First-principles data

## monoclinic Au$_8$Ag$_3$ (C2/m, no. 12), under biaxial strain of +3% in the (001) plane
DFT-LDA results
remark: doubtful: the k-mesh, or the interpolation on it, may be too coarse
density of states within about 0.4 eV of the Fermi level: 0.272 states/eV per atom

## rhombohedral Y$_8$Te$_3$ (R$\bar{3}$m, no. 166)
r2SCAN meta-GGA results
density of states within about 0.4 eV of the Fermi level: 1.077 states/eV per atom

## orthorhombic Ag$_5$Al$_6$ (Immm, no. 71), at the lattice parameters of Ir$_5$Al$_6$
HSE06 hybrid DFT results
density of states within about 0.4 eV of the Fermi level: 0.177 states/eV per atom

## tetragonal Zr$_4$GaB (P4/mcc, no. 124)
rSCAN results
density of states within about 0.4 eV of the Fermi level: 1.005 states/eV per atom

## Fe2BC (P-6m2)
DFT (PBEsol) results
density of states within about 0.4 eV of the Fermi level: 0.570 states/eV per atom
spin polarisation near the Fermi level: 2.12 %
largest spin moment on one atom: 0.327 μB

## orthorhombic CaCoIn (Pnma, no. 62), at 1.5 GPa
DFT (PBEsol) results
density of states within about 0.4 eV of the Fermi level: 0.966 states/eV per atom

## cubic Ba$_2$Fe$_2$O$_7$ (Fd$\bar{3}$m, no. 227)
DFT (PBEsol) results
density of states within about 0.4 eV of the Fermi level: 0.536 states/eV per atom
spin polarisation near the Fermi level: 7.31 %
largest spin moment on one atom: 2.285 μB

## MnNi7 (R-3m)
DFT (PBEsol) results
density of states within about 0.4 eV of the Fermi level: 1.518 states/eV per atom
spin polarisation near the Fermi level: -35.45 %
shear modulus (Hill average): 100.2 GPa
Young's modulus (Hill average): 260.1 GPa
elastic constant C11: 379.6 GPa
elastic constant C12: 148.7 GPa

## tetragonal Mn$_2$PdAl$_3$ (P4/mmm, no. 123), opposite spins on successive (100) layers
DFT (PBEsol) results
density of states within about 0.4 eV of the Fermi level: 0.607 states/eV per atom
largest spin moment on one atom: 1.871 μB

## tetragonal Nb$_3$W$_4$Mo (I4/mmm, no. 139), at 5 GPa
SOGGA results
density of states within about 0.4 eV of the Fermi level: 0.499 states/eV per atom

## Zr2Sn2FeCo (P4212)
DFT (PBEsol) results
density of states within about 0.4 eV of the Fermi level: 0.706 states/eV per atom
spin polarisation near the Fermi level: -27.92 %
largest spin moment on one atom: 1.233 μB

## hexagonal La$_2$Pt$_8$NiPd (P6/mmm, no. 191), under biaxial strain of -1% in the (10$\bar{1}$0) plane
r2SCAN meta-GGA results
density of states within about 0.4 eV of the Fermi level: 0.672 states/eV per atom
energy relative to the unstrained cell: 3.352 meV/atom
mean in-plane stress, positive in tension: -3.086 GPa